{"compound": "Nb6AlSb(111) slab", "space_group": "Pm-3, cubic", "method": "r²SCAN", "surface energy per unit area [J/m²]": 2.00}
{"compound": "Rb3BS3", "space_group": "P2_1/c, monoclinic", "method": "r²SCAN", "shear modulus G [GPa]": 8, "tensile modulus [GPa]": 21}
{"compound": "BaTm2O4", "space_group": "Cmcm, orthorhombic", "method": "r²SCAN", "ΔE_f [eV atom⁻¹]": -3.63}
{"compound": "Hg2GeSe4", "space_group": "I-4, tetragonal", "method": "perturbation theory (r2SCAN)", "high-frequency dielectric constant used as input to AMSET": 9.4}
{"compound": "Cs2GeTe4", "space_group": "Pnma, orthorhombic", "method": "an optimally tuned hybrid (PBE-based)", "tuned fraction of short-range exact exchange [%]": 37.3, "spread of the Wannier function used for tuning [Å²]": 3.40}
{"compound": "Cr3N2", "space_group": "R-3c, rhombohedral", "method": "r²SCAN", "mass density [g/cc]": 6.21, "formation energy ΔE_cp relative to the most competing phases [meV atom⁻¹]": 233, "atomization energy per atom [eV atom⁻¹]": 4.46, "DOS at E_F [per eV per atom]": 0.36}
{"compound": "Sc5Ga2Bi2", "space_group": "Cmce, orthorhombic", "method": "PBEsol", "atomic volume [A^3/atom]": 22.3}
{"compound": "Fe8Si", "space_group": "C2/m", "method": "r²SCAN", "mass density [g/cc]": 7.59, "formation energy ΔE_cp relative to the most competing phases [meV atom⁻¹]": -1, "atomization energy per atom [eV atom⁻¹]": 4.78, "DOS at E_F [per eV per atom]": 0.41}
{"compound": "In3AsSe6", "space_group": "P-1", "method": "HSE06", "calculated smallest valence-to-conduction band separation at the same k-point [eV]": 1.95}
{"compound": "Ca4PtO6", "space_group": "R-3c, rhombohedral", "method": "r²SCAN", "bulk modulus B_0 [GPa]": 120}
{"compound": "Mg16InAl12", "space_group": "I-43m", "method": "r²SCAN", "mass density [g/cc]": 2.39, "formation energy ΔE_cp relative to the most competing phases [meV atom⁻¹]": 30, "atomization energy per atom [eV atom⁻¹]": 2.52, "DOS at E_F [per eV per atom]": 0.31}
{"compound": "CdGeP2 chalcopyrite", "system": "carriers: electrons", "method": "a thermal average over PBEsol's bands (fitted to HSE06's)", "HSE06 conductivity effective mass of electrons [m_e]": 0.122}